Simulation summary

formula  method  remark  activation energy (Ea) relative to the adsorbed reactant state [eV]
the reaction cyclo[C(CH2CH3)(O)CHCCHCHCH]* → CH3CH2C(O)CHCCHCHCH* on Ru(0001)  RPBE//rev-vdW-DF2  -  0.96
breakdown of Si(CH3)2(CHCH2) already adsorbed on copper (111) into Si(CH3)2* and CH2CH*  optB88-vdW//rev-vdW-DF2  the same calculation in rev-vdW-DF2 missed its lab check  0.98